Computed values

Crystal & Symmetry & Case & Functional & Remark & Result \\
\hline
3C-SiC & - & iron replacing carbon, spin-1/2 defects of charge +1 at 1×10²⁰ cm⁻³, off-site Fe in a vacancy-interstitial-type geometry, free-carrier scattering omitted & PBEsol (partly with r2SCAN force constants) + T-matrix and Boltzmann transport & the same calculation in r2SCAN missed its lab check on dopants that give free carriers; the defect's scattering is probably a little low; leaves out scattering by the defect's spin or reorientation; from a small supercell, whose images affect the defect strongly; rough, as it relaxed to another structure than r2SCAN's; that move may be an artifact of one k-point; sensitive to a small gap between the defect's levels & mean phonon scattering rate at 2 THz due solely to defect-induced IFC changes 1.0 ns⁻¹; mean phonon scattering rate at 3 THz due solely to defect-induced IFC changes 7.5 ns⁻¹; mean phonon scattering rate at 4 THz due solely to defect-induced IFC changes 46 ns⁻¹; mean phonon scattering rate at 6 THz due solely to defect-induced IFC changes 190 ns⁻¹; mean phonon scattering rate at 8 THz due solely to defect-induced IFC changes 180 ns⁻¹; mean phonon scattering rate at 12 THz due solely to defect-induced IFC changes 140 ns⁻¹ \\
zincblende BP & F4̄3m & tin replacing phosphorus, -1 charge state, 1 × 10²⁰ defects per cm³, excluding phonon scattering by free carriers & r2SCAN + T-matrix and Boltzmann transport & this method missed its lab check on dopants that give free carriers & mean phonon scattering rate at 1.5 THz due solely to defect-induced IFC changes 0.0066 ns⁻¹; mean phonon scattering rate at 2 THz due solely to defect-induced IFC changes 0.020 ns⁻¹; mean phonon scattering rate at 3 THz due solely to defect-induced IFC changes 0.11 ns⁻¹; mean phonon scattering rate at 4 THz due solely to defect-induced IFC changes 0.41 ns⁻¹; mean phonon scattering rate at 6 THz due solely to defect-induced IFC changes 6.6 ns⁻¹; mean phonon scattering rate at 8 THz due solely to defect-induced IFC changes 44 ns⁻¹ \\
β-Ga₂O₃ & C2/m & yttrium replacing gallium, Ga(oct) site, charge state 0, [defect] = 1 × 10²⁰ cm⁻³ & r2SCAN + T-matrix and Boltzmann transport & this method missed its lab check; the longest shear waves are probably too slow & mean phonon scattering rate at 1 THz due solely to defect-induced IFC changes 0.31 ns⁻¹ \\
ZnInGaO4 & R3m & Be on Zn's site, ordered model, neutral, 1e20 defects/cm³ & PBEsol (partly with r2SCAN force constants) + T-matrix and Boltzmann transport & the same calculation in r2SCAN missed its lab check; the real, disordered material conducts heat much less well & mean phonon scattering rate at 0.5 THz due solely to defect-induced IFC changes 0.015 ns⁻¹; mean phonon scattering rate at 1 THz due solely to defect-induced IFC changes 0.17 ns⁻¹; mean phonon scattering rate at 1.5 THz due solely to defect-induced IFC changes 0.85 ns⁻¹; mean phonon scattering rate at 2 THz due solely to defect-induced IFC changes 1.9 ns⁻¹; mean phonon scattering rate at 3 THz due solely to defect-induced IFC changes 29 ns⁻¹; mean phonon scattering rate at 4 THz due solely to defect-induced IFC changes 43 ns⁻¹ \\
2H-AlN & - & phosphorus replacing nitrogen, neutral defects at 1e20 cm⁻³ & HSE06 (partly with r2SCAN force constants) + T-matrix and Boltzmann transport & the same calculation in r2SCAN missed its lab check & mean phonon scattering rate at 2 THz due solely to defect-induced IFC changes 0.23 ns⁻¹; mean phonon scattering rate at 3 THz due solely to defect-induced IFC changes 1.5 ns⁻¹; mean phonon scattering rate at 4 THz due solely to defect-induced IFC changes 6.4 ns⁻¹; mean phonon scattering rate at 6 THz due solely to defect-induced IFC changes 120 ns⁻¹; mean phonon scattering rate at 8 THz due solely to defect-induced IFC changes 94 ns⁻¹; mean phonon scattering rate at 12 THz due solely to defect-induced IFC changes 68 ns⁻¹ \\
zincblende AlAs & F4̄3m & copper interstitial, +1 charge state, 1 × 10²⁰ defects per cm³, excluding phonon scattering by free carriers & PBEsol (partly with r2SCAN force constants) + T-matrix and Boltzmann transport & the same calculation in r2SCAN missed its lab check on dopants that give free carriers; the defect's scattering is probably a little low & mean phonon scattering rate at 0.5 THz due solely to defect-induced IFC changes 0.0033 ns⁻¹; mean phonon scattering rate at 1 THz due solely to defect-induced IFC changes 0.078 ns⁻¹; mean phonon scattering rate at 1.5 THz due solely to defect-induced IFC changes 1.0 ns⁻¹; mean phonon scattering rate at 2 THz due solely to defect-induced IFC changes 48 ns⁻¹; mean phonon scattering rate at 3 THz due solely to defect-induced IFC changes 37 ns⁻¹; mean phonon scattering rate at 4 THz due solely to defect-induced IFC changes 49 ns⁻¹ \\
zinc-blende GaSb & F-43m & Zn on Ga's site, charge -1, no free-carrier scattering, 1e20 defects/cm³ & HSE06 (partly with r2SCAN force constants) + T-matrix and Boltzmann transport & the same calculation in r2SCAN missed its lab check on dopants that give free carriers; the defect's scattering is probably a little low & mean phonon scattering rate at 0.5 THz due solely to defect-induced IFC changes 0.0095 ns⁻¹; mean phonon scattering rate at 1 THz due solely to defect-induced IFC changes 0.22 ns⁻¹; mean phonon scattering rate at 1.5 THz due solely to defect-induced IFC changes 4.6 ns⁻¹; mean phonon scattering rate at 2 THz due solely to defect-induced IFC changes 12 ns⁻¹; mean phonon scattering rate at 3 THz due solely to defect-induced IFC changes 1.7 ns⁻¹ \\
cubic diamond (C) & - & sulfur substitutional, defect charge +1, spin moment 1 μB, 1×10²⁰ defects per cm³, phonon-electron scattering not included & r2SCAN + T-matrix and Boltzmann transport & this method missed its lab check on dopants that give free carriers; leaves out scattering by the defect's spin or reorientation & mean phonon scattering rate at 4 THz due solely to defect-induced IFC changes 0.73 ns⁻¹; mean phonon scattering rate at 6 THz due solely to defect-induced IFC changes 4.3 ns⁻¹; mean phonon scattering rate at 8 THz due solely to defect-induced IFC changes 18 ns⁻¹; mean phonon scattering rate at 12 THz due solely to defect-induced IFC changes 170 ns⁻¹; mean phonon scattering rate at 16 THz due solely to defect-induced IFC changes 150 ns⁻¹; mean phonon scattering rate at 24 THz due solely to defect-induced IFC changes 76 ns⁻¹ \\
periclase (MgO) & - & iron interstitial, defect density 1e20 cm-3, +2 charge state, 4 unpaired spins, electron-phonon scattering not included & PBEsol (partly with r2SCAN force constants) + T-matrix and Boltzmann transport & the same calculation in r2SCAN missed its lab check on dopants that give free carriers; the defect's scattering is probably a little low; leaves out scattering by the defect's spin or reorientation & mean phonon scattering rate at 2 THz due solely to defect-induced IFC changes 88 ns⁻¹; mean phonon scattering rate at 3 THz due solely to defect-induced IFC changes 400 ns⁻¹; mean phonon scattering rate at 4 THz due solely to defect-induced IFC changes 250 ns⁻¹; mean phonon scattering rate at 6 THz due solely to defect-induced IFC changes 250 ns⁻¹; mean phonon scattering rate at 8 THz due solely to defect-induced IFC changes 220 ns⁻¹; mean phonon scattering rate at 12 THz due solely to defect-induced IFC changes 300 ns⁻¹ \\
BN & F4̄3m & zinc replacing boron, defect density 1e20 cm-3, +1 charge state, 2 unpaired spins, electron-phonon scattering not included & HSE06 (partly with r2SCAN force constants) + T-matrix and Boltzmann transport & the same calculation in r2SCAN missed its lab check on dopants that give free carriers; the defect's scattering is probably a little low; leaves out scattering by the defect's spin or reorientation; rough, as its spin state depends on the k-points & mean phonon scattering rate at 3 THz due solely to defect-induced IFC changes 0.37 ns⁻¹; mean phonon scattering rate at 4 THz due solely to defect-induced IFC changes 1.2 ns⁻¹; mean phonon scattering rate at 6 THz due solely to defect-induced IFC changes 7.7 ns⁻¹; mean phonon scattering rate at 8 THz due solely to defect-induced IFC changes 32 ns⁻¹; mean phonon scattering rate at 12 THz due solely to defect-induced IFC changes 220 ns⁻¹; mean phonon scattering rate at 16 THz due solely to defect-induced IFC changes 150 ns⁻¹ \\
ZB GaAs & - & copper replacing gallium, -2 charge state, 1 × 10²⁰ defects per cm³, excluding phonon scattering by free carriers & HSE06 (partly with r2SCAN force constants) + T-matrix and Boltzmann transport & the same calculation in r2SCAN missed its lab check on dopants that give free carriers; the defect's scattering is probably a little low; the change in the bonds probably reaches beyond the atoms calculated & mean phonon scattering rate at 0.5 THz due solely to defect-induced IFC changes 0.012 ns⁻¹; mean phonon scattering rate at 1 THz due solely to defect-induced IFC changes 0.23 ns⁻¹; mean phonon scattering rate at 1.5 THz due solely to defect-induced IFC changes 2.2 ns⁻¹; mean phonon scattering rate at 2 THz due solely to defect-induced IFC changes 18 ns⁻¹; mean phonon scattering rate at 3 THz due solely to defect-induced IFC changes 32 ns⁻¹; mean phonon scattering rate at 4 THz due solely to defect-induced IFC changes 2.0 ns⁻¹ \\
wurtzite ZnO & P63mc & C on O's site, neutral, 2 unpaired electrons, 1e20 defects/cm³ & PBEsol (partly with r2SCAN force constants) + T-matrix and Boltzmann transport & the same calculation in r2SCAN missed its lab check; leaves out scattering by the defect's spin or reorientation; the change in the bonds probably reaches beyond the atoms calculated; from a small supercell, whose images affect the defect strongly & mean phonon scattering rate at 1.5 THz due solely to defect-induced IFC changes 4.4 ns⁻¹; mean phonon scattering rate at 2 THz due solely to defect-induced IFC changes 15 ns⁻¹; mean phonon scattering rate at 3 THz due solely to defect-induced IFC changes 24 ns⁻¹; mean phonon scattering rate at 4 THz due solely to defect-induced IFC changes 18 ns⁻¹ \\
bixbyite In2O3 & Ia-3 & Sr on In's site, S6-symmetric In site, charge -1, no free-carrier scattering, 1e20 defects/cm³ & HSE06 (partly with r2SCAN force constants) + T-matrix and Boltzmann transport & the same calculation in r2SCAN missed its lab check on dopants that give free carriers; the defect's scattering is probably a little low & mean phonon scattering rate at 0.5 THz due solely to defect-induced IFC changes 0.0097 ns⁻¹; mean phonon scattering rate at 1 THz due solely to defect-induced IFC changes 0.16 ns⁻¹; mean phonon scattering rate at 1.5 THz due solely to defect-induced IFC changes 2.7 ns⁻¹; mean phonon scattering rate at 2 THz due solely to defect-induced IFC changes 62 ns⁻¹; mean phonon scattering rate at 3 THz due solely to defect-induced IFC changes 38 ns⁻¹; mean phonon scattering rate at 4 THz due solely to defect-induced IFC changes 30 ns⁻¹ \\
hexagonal GaN & - & iron replacing gallium, charge q = 0, 2S = 5, n_def = 1×10²⁰ cm⁻³ & PBEsol (partly with r2SCAN force constants) + T-matrix and Boltzmann transport & the same calculation in r2SCAN missed its lab check; leaves out scattering by the defect's spin or reorientation & mean phonon scattering rate at 1 THz due solely to defect-induced IFC changes 0.016 ns⁻¹; mean phonon scattering rate at 1.5 THz due solely to defect-induced IFC changes 0.078 ns⁻¹; mean phonon scattering rate at 2 THz due solely to defect-induced IFC changes 0.24 ns⁻¹; mean phonon scattering rate at 3 THz due solely to defect-induced IFC changes 1.1 ns⁻¹; mean phonon scattering rate at 4 THz due solely to defect-induced IFC changes 5.0 ns⁻¹; mean phonon scattering rate at 6 THz due solely to defect-induced IFC changes 10 ns⁻¹ \\
zinc-blende AlP & F-43m & Ga on Al's site, neutral, 1e20 defects/cm³ & PBEsol (partly with r2SCAN force constants) + T-matrix and Boltzmann transport & the same calculation in r2SCAN missed its lab check & mean phonon scattering rate at 1 THz due solely to defect-induced IFC changes 0.0022 ns⁻¹; mean phonon scattering rate at 1.5 THz due solely to defect-induced IFC changes 0.013 ns⁻¹; mean phonon scattering rate at 2 THz due solely to defect-induced IFC changes 0.049 ns⁻¹; mean phonon scattering rate at 3 THz due solely to defect-induced IFC changes 0.46 ns⁻¹; mean phonon scattering rate at 4 THz due solely to defect-induced IFC changes 1.8 ns⁻¹; mean phonon scattering rate at 6 THz due solely to defect-induced IFC changes 0.66 ns⁻¹ \\
zincblende Ge₀.₅Si₀.₅ & - & erbium replacing silicon, ordered supercell, defect charge +1, Er displaced from the lattice site after relaxation, defect density 1e20 cm^-3, excluding scattering by free carriers & HSE06 (partly with r2SCAN force constants) + T-matrix and Boltzmann transport & the same calculation in r2SCAN missed its lab check on dopants that give free carriers; rough, as its electronic state depends on the k-points; the real, disordered material conducts heat much less well & mean phonon scattering rate at 0.5 THz due solely to defect-induced IFC changes 0.077 ns⁻¹; mean phonon scattering rate at 1 THz due solely to defect-induced IFC changes 1.4 ns⁻¹; mean phonon scattering rate at 1.5 THz due solely to defect-induced IFC changes 62 ns⁻¹; mean phonon scattering rate at 2 THz due solely to defect-induced IFC changes 110 ns⁻¹; mean phonon scattering rate at 3 THz due solely to defect-induced IFC changes 150 ns⁻¹; mean phonon scattering rate at 4 THz due solely to defect-induced IFC changes 110 ns⁻¹ \\